| formula | symmetry | system | method | remark | result |
|---|---|---|---|---|---|
| Ag₂AuCa₂Ni₇ | Pm, no. 6 | - | r2SCAN+rVV10 | - | cell volume per atom 14.3 Å^3/atom |
| C₁₆H₆S₆ | C2/c, no. 15 | at 1.5 GPa | optB88-vdW | - | reciprocal of the direction-averaged inverse hole effective mass 1.107 m_0 |
| AlGaIn₅N₇ | R3m, no. 160 | -0.5% uniaxial strain along [0001] | PBEsol+D3 | - | calculated electronic band gap 0.64 eV |
| Sc2CuInO5 | P3m1 | - | DFT-LDA | doubtful: it includes the strain energy of another functional's geometry | formation energy -2.61 eV atom⁻¹ |